DFT results

## amorphous InGaZnO₄ generated with a cooling rate of 270 K/ps, O atom (bonded to 1 In and 2 Zn; to 1 In and 3 Zn without the defect; 3.53 Å from the defect) at interstitial H (charge +1; as a hydroxyl; nearest metals Zn at 2.6 Å, Ga at 2.7 Å, In at 2.7 Å, Zn at 2.7 Å and Zn at 2.8 Å)
HSE06 on r2SCAN geometries results
remark: such values missed their lab check; a learned potential made the glass
¹⁷O NMR quadrupolar coupling parameter C_Q: 4.45 MHz

## non-crystalline In-Ga oxide of metal composition In:Ga = 1:1, O atom (bonded to 1 In and 2 Ga; 2.87 Å from the defect) at interstitial H (charge -1; as H on metal; nearest metals Ga at 1.8 Å, In at 2.0 Å, In at 2.7 Å, In at 3.1 Å and In at 3.4 Å)
LAK on r2SCAN geometries results
remark: such values missed their lab check; a learned potential made the glass; usually not the lowest form at this charge; includes a lasting rearrangement of the glass
¹⁷O NMR quadrupolar coupling parameter C_Q: 4.60 MHz

## amorphous In-Ga oxide (In:Ga = 3:1), O atom (bonded to 3 In and 1 Ga; 3.45 Å from the defect) at interstitial H (charge -1; as H on metal; nearest metals In at 1.8 Å, In at 2.0 Å, Ga at 2.8 Å, In at 3.0 Å and Ga at 3.7 Å)
r2SCAN meta-GGA results
remark: such values missed their lab check; a learned potential made the glass; usually not the lowest form at this charge
¹⁷O NMR quadrupolar coupling parameter C_Q: -3.10 MHz
asymmetry parameter of the nuclear quadrupole interaction: 0.78

## amorphous InGaZnO_x (In/Ga/Zn molar ratio 5/1/6), O atom (bonded to 1 In and 3 Zn; 3.00 Å from the defect) at an O vacancy holding one H (charge -1; as H on metal; the missing O was bonded to 1 In, 1 Ga and 1 Zn; nearest metals Ga at 1.8 Å, Zn at 2.1 Å, In at 2.7 Å, In at 3.0 Å and Zn at 3.0 Å)
HSE06 on r2SCAN geometries results
remark: such values missed their lab check; a learned potential made the glass; it may ionize in a larger cell; metals trap two of the electrons, and in HSE06 such forms are almost never as stable as charge +1; includes a lasting rearrangement of the glass
¹⁷O NMR quadrupolar coupling parameter C_Q: 1.62 MHz

## amorphous-phase Ga₂O₃, O atom (bonded to 4 Ga; 3.86 Å from the defect) at interstitial H (charge +1; as a hydroxyl; nearest metals Ga at 2.3 Å, Ga at 2.6 Å, Ga at 2.7 Å, Ga at 2.8 Å and Ga at 2.9 Å)
r2SCAN meta-GGA results
remark: such values missed their lab check; a learned potential made the glass; includes a lasting rearrangement of the glass
¹⁷O NMR quadrupolar coupling parameter C_Q: 2.84 MHz
asymmetry parameter of the nuclear quadrupole interaction: 0.59

## amorphous InGaZnO_x (In/Ga/Zn molar ratio 3/1/2), O atom (bonded to 1 In, 1 Ga and 2 Zn at 1.90 to 2.15 Å), quenched structure 6, no defects
r2SCAN meta-GGA results
remark: such values missed their lab check; a learned potential made the glass
¹⁷O NMR quadrupolar coupling parameter C_Q: -2.19 MHz
asymmetry parameter of the nuclear quadrupole interaction: 0.08

## amorphous In-Ga-Zn oxide (In:Ga:Zn = 2:2:1), O atom (bonded to 1 In and 2 Ga; 3.50 Å from the defect) at interstitial H (charge -1; as H on metal; nearest metals Ga at 1.7 Å, Zn at 1.7 Å, In at 3.0 Å, Ga at 3.0 Å and In at 3.2 Å)
r2SCAN meta-GGA results
remark: such values missed their lab check; a learned potential made the glass; usually not the lowest form at this charge; includes a lasting rearrangement of the glass; the sign means little, as η is near 1
¹⁷O NMR quadrupolar coupling parameter C_Q: 4.16 MHz
asymmetry parameter of the nuclear quadrupole interaction: 0.92

## amorphous InGaZnO_x (In/Ga/Zn molar ratio 10/1/1), O atom (bonded to 4 In; 2.96 Å from the defect) (the higher in coupling of 2 such) at an O vacancy (charge 0; the missing O was bonded to 3 In; nearest metals In at 1.7 Å, In at 2.1 Å, In at 2.1 Å, In at 3.1 Å and In at 3.6 Å)
LAK on r2SCAN geometries results
remark: such values missed their lab check; a learned potential made the glass; the sign means little, as η is near 1
¹⁷O NMR quadrupolar coupling parameter C_Q: -1.80 MHz

## non-crystalline In-Zn oxide of metal composition In:Zn = 1:3, O atom (bonded to 3 Zn at 1.89 to 1.92 Å), quenched structure 1, no defects
r2SCAN with semicore states results
remark: such values missed their lab check; a learned potential made the glass
¹⁷O NMR quadrupolar coupling parameter C_Q: 3.85 MHz

## amorphous InGaZnO_x (In/Ga/Zn molar ratio 4/2/3), O atom (bonded to 2 In and 2 Zn; 2.59 Å from the defect) at interstitial H (charge -1; as H on metal; nearest metals Zn at 1.6 Å, Zn at 2.0 Å, Ga at 2.5 Å, In at 3.2 Å and In at 3.2 Å)
LAK on r2SCAN geometries results
remark: such values missed their lab check; a learned potential made the glass; usually not the lowest form at this charge; the sign means little, as η is near 1
¹⁷O NMR quadrupolar coupling parameter C_Q: -1.73 MHz

## amorphous InGaZnO_x (In/Ga/Zn molar ratio 5/1/3), O atom (bonded to 2 In and 1 Ga; 3.87 Å from the defect) at interstitial H (charge -1; as a hydroxyl; nearest metals Ga at 2.4 Å, Ga at 2.5 Å, In at 2.6 Å, Zn at 3.0 Å and In at 3.1 Å)
LAK on r2SCAN geometries results
remark: such values missed their lab check; a learned potential made the glass; it may ionize in a larger cell; metals trap two of the electrons, and in HSE06 such forms are almost never as stable as charge +1; includes a lasting rearrangement of the glass
¹⁷O NMR quadrupolar coupling parameter C_Q: 3.60 MHz

## amorphous In-Ga-Zn oxide (In:Ga:Zn = 1:4:1), O atom (bonded to 1 In and 2 Ga at 1.80 to 2.14 Å), defect-free, quenched sample 1
LAK on r2SCAN geometries results
remark: such values missed their lab check; a learned potential made the glass
¹⁷O NMR quadrupolar coupling parameter C_Q: 5.04 MHz

## amorphous InGaZnO_x (In/Ga/Zn molar ratio 2/1/2), O atom (bonded to 2 In and 1 Zn; 2.95 Å from the defect) at an O vacancy (charge 0; the missing O was bonded to 1 In, 1 Ga and 1 Zn; nearest metals Ga at 1.6 Å, Zn at 1.6 Å, In at 2.0 Å, In at 3.5 Å and Ga at 3.6 Å)
HSE06 on r2SCAN geometries results
remark: such values missed their lab check; a learned potential made the glass
¹⁷O NMR quadrupolar coupling parameter C_Q: 4.96 MHz

## amorphous InGaZnO_x (In/Ga/Zn molar ratio 2/1/1), O atom (bonded to 2 In and 1 Ga at 1.87 to 2.16 Å), quenched structure 5, no defects
LAK on r2SCAN geometries results
remark: such values missed their lab check; a learned potential made the glass
¹⁷O NMR quadrupolar coupling parameter C_Q: 4.18 MHz

## non-crystalline In-Ga oxide of metal composition In:Ga = 2:1, O atom (bonded to 2 In and 1 Ga; 3.49 Å from the defect) at interstitial H (charge -1; as H on metal; nearest metals In at 1.9 Å, In at 2.0 Å, In at 2.4 Å, Ga at 2.7 Å and Ga at 3.2 Å)
HSE06 on r2SCAN geometries results
remark: such values missed their lab check; a learned potential made the glass; usually not the lowest form at this charge
¹⁷O NMR quadrupolar coupling parameter C_Q: 6.36 MHz

## amorphous InGaZnO_x (In/Ga/Zn molar ratio 1/1/2), O atom (bonded to 2 In, 1 Ga and 1 Zn; 2.25 Å from the defect) at interstitial H (charge +1; as a hydroxyl; nearest metals Ga at 2.3 Å, Zn at 2.4 Å, Zn at 2.5 Å, Zn at 2.6 Å and In at 3.1 Å)
r2SCAN meta-GGA results
remark: such values missed their lab check; a learned potential made the glass
¹⁷O NMR quadrupolar coupling parameter C_Q: 2.90 MHz
asymmetry parameter of the nuclear quadrupole interaction: 0.76

## amorphous InGaZnO_x (In/Ga/Zn molar ratio 3/1/1), O atom (bonded to 4 In; 3.68 Å from the defect) at interstitial H (charge -1; as a hydroxyl; nearest metals In at 2.7 Å, In at 2.8 Å, In at 2.9 Å, Ga at 2.9 Å and Zn at 3.1 Å)
r2SCAN meta-GGA results
remark: such values missed their lab check; a learned potential made the glass; it may ionize in a larger cell; metals trap two of the electrons, and in HSE06 such forms are almost never as stable as charge +1; includes a lasting rearrangement of the glass
¹⁷O NMR quadrupolar coupling parameter C_Q: 2.83 MHz
asymmetry parameter of the nuclear quadrupole interaction: 0.02

## non-crystalline Ga-Zn oxide of metal composition Ga:Zn = 5:1, O atom (bonded to 3 Ga at 1.82 to 1.97 Å) (the higher in coupling of 2 such), quenched structure 1, no defects
r2SCAN meta-GGA results
remark: such values missed their lab check; a learned potential made the glass
¹⁷O NMR quadrupolar coupling parameter C_Q: 6.40 MHz
asymmetry parameter of the nuclear quadrupole interaction: 0.46

## non-crystalline Ga-Zn oxide of metal composition Ga:Zn = 1:5, O atom (neighbours Ga at 1.87 Å (which has 4 O), Zn at 1.91 Å (3 O), Zn at 2.07 Å (4 O), Zn at 2.10 Å (4 O); 2.84 Å from the defect) at an O vacancy (charge +2; the missing O was bonded to 4 Zn; nearest metals Zn at 1.9 Å, Zn at 2.4 Å, Zn at 2.7 Å, Zn at 2.8 Å and Ga at 3.1 Å)
LAK on r2SCAN geometries results
remark: such values missed their lab check; a learned potential made the glass; includes a lasting rearrangement of the glass
¹⁷O NMR quadrupolar coupling parameter C_Q: 2.44 MHz
asymmetry parameter of the nuclear quadrupole interaction: 0.17

## non-crystalline In-Zn oxide of metal composition In:Zn = 1:2, O atom (bonded to 3 In and 1 Zn; 3.77 Å from the defect) at an O vacancy holding two H (charge 0; as two H on metals; the missing O was bonded to 4 In; nearest metals In at 2.3 Å, In at 2.6 Å, In at 2.6 Å, In at 2.8 Å and Zn at 3.0 Å)
LAK on r2SCAN geometries results
remark: such values missed their lab check; a learned potential made the glass
¹⁷O NMR quadrupolar coupling parameter C_Q: 2.25 MHz

## amorphous InGaZnO_x (In/Ga/Zn molar ratio 4/1/1), O atom (bonded to 2 In and 2 Zn; 3.64 Å from the defect) at an O vacancy holding two H (charge +2; as one H on metal and a hydroxyl; the missing O was bonded to 3 In and 1 Zn; nearest metals Zn at 1.9 Å, In at 2.1 Å, In at 2.2 Å, In at 2.4 Å and In at 3.6 Å)
r2SCAN meta-GGA results
remark: such values missed their lab check; a learned potential made the glass
¹⁷O NMR quadrupolar coupling parameter C_Q: 2.18 MHz
asymmetry parameter of the nuclear quadrupole interaction: 0.67

## non-crystalline Ga-Zn oxide of metal composition Ga:Zn = 1:2, O atom (bonded to 4 Zn; 3.67 Å from the defect) at interstitial H (charge -1; as a hydroxyl; nearest metals Zn at 2.4 Å, Ga at 2.5 Å, Zn at 2.5 Å, Zn at 2.5 Å and Ga at 3.0 Å)
r2SCAN meta-GGA results
remark: such values missed their lab check; a learned potential made the glass; metals trap two of the electrons, and in HSE06 such forms are almost never as stable as charge +1; the sign means little, as η is near 1
¹⁷O NMR quadrupolar coupling parameter C_Q: -2.49 MHz
asymmetry parameter of the nuclear quadrupole interaction: 0.98

## amorphous InGaZnO_x (In/Ga/Zn molar ratio 1/3/2), O atom (bonded to 2 Ga and 1 Zn at 1.83 to 2.02 Å) (the higher in coupling of 2 such), quenched structure 5, no defects
r2SCAN meta-GGA results
remark: such values missed their lab check; a learned potential made the glass
¹⁷O NMR quadrupolar coupling parameter C_Q: 6.05 MHz
asymmetry parameter of the nuclear quadrupole interaction: 0.51

## amorphous-phase In₂O₃, O atom (bonded to 3 In; to 4 In without the defect; 2.78 Å from the defect) at an O vacancy holding two H (charge +2; as one H on metal and a hydroxyl; the missing O was bonded to 4 In; nearest metals In at 1.9 Å, In at 2.2 Å, In at 2.3 Å, In at 2.5 Å and In at 3.7 Å)
LAK on r2SCAN geometries results
remark: such values missed their lab check; a learned potential made the glass; the sign means little, as η is near 1
¹⁷O NMR quadrupolar coupling parameter C_Q: -3.56 MHz